Computed values

* cubic diamond (C), Mg–vacancy defect pair (Mg_C–Vac_C), charge -2, spin 1, about D3d symmetry, nucleus: C with 4 C at 1.53 to 1.55 Å, 2.42 Å from the atom with the most spin, mean of 12 alike: HSE06 principal ¹³C hyperfine value (smallest in size) 4.29 MHz, principal ¹³C hyperfine value (middle in size) 4.34 MHz, principal ¹³C hyperfine value (largest in size) 7.81 MHz, core-polarization part of the isotropic ¹³C hyperfine coupling -1.07 MHz
* 4H-SiC, Sc–C defect pair (Sc_Si–C_i), 4H polytype, charge 0, spin 1/2, on the quasi-cubic site of Si, about Cs symmetry, nucleus: C with 3 Si at 1.81 to 1.83 Å and 1 Sc at 2.11 Å, 3.03 Å from the atom with the most spin: HSE06 principal ¹³C hyperfine value (smallest in size) 2.15 MHz, principal ¹³C hyperfine value (middle in size) 2.35 MHz, principal ¹³C hyperfine value (largest in size) 13.4 MHz, core-polarization part of the isotropic ¹³C hyperfine coupling -3.25 MHz